First-principles data

Task: estimate the DFT-PBEsol result for Zn7SSe6 in Imm2.
Answer: harmonic mean of the directional hole effective masses 0.243 m0

Task: estimate the DFT-PBEsol result for GeSSe in Pc.
Answer: harmonic mean of the directional hole effective masses 0.508 m0 and energy relative to the ordered I212121 structure 0.487 meV per atom

Task: estimate the DFT-PBE result for ordered Sn0.25Ge0.25Si0.5O2 in Amm2.
Answer: harmonic mean of the directional hole effective masses 1.492 m0 and energy relative to the ordered Pmmm structure -7.587 meV per atom

Task: estimate the DFT-PBE result for BeZn2S2Te in Imm2.
Answer: harmonic mean of the directional hole effective masses 0.468 m0

Task: estimate the DFT-PBEsol result for ordered Zr0.25Ti0.75O2 in P2/m ((100) plane strained biaxially by -1.5%).
Answer: harmonic mean of the directional hole effective masses 2.798 m0

Q: What does DFT-PBEsol give for ordered Sc0.5In0.5N in R-3m?
A: The harmonic mean of the directional hole effective masses is 0.403 m0, the isotropic shear modulus μ (Hill approximation) is 110.1 GPa, the modulus of elasticity (Hill average) is 278.3 GPa, the stiffness matrix element C11 is 384.5 GPa and the stiffness matrix element C12 is 114.2 GPa.

Task: estimate the LAK result for ordered InGa0.5Al0.5O3 in Cm ((001) plane strained biaxially by -2%).
Answer: harmonic mean of the directional hole effective masses 2.155 m0

Task: estimate the TPSS result for Be3CS in P3m1 (remark: doubtful).
Answer: harmonic mean of the directional hole effective masses 0.689 m0

Q: What does DFT-PBE give for Mg3B2Se6 in Pnnm?
A: The harmonic mean of the directional hole effective masses is 0.975 m0.

Q: What does DFT-r2SCAN give for ordered Sr0.5Ba0.5ZrO3 in Amm2 (remark: doubtful)?
A: The harmonic mean of the directional hole effective masses is 1.303 m0.

Task: estimate the BLYP result for SrAgSH in P4/nmm (remark: doubtful).
Answer: harmonic mean of the directional hole effective masses 0.957 m0

Q: What does mBJ give for GeSi2N4 in Cc (-2.25% biaxial strain in (001), no Poisson relaxation) (remark: doubtful)?
A: The harmonic mean of the directional hole effective masses is 1.429 m0.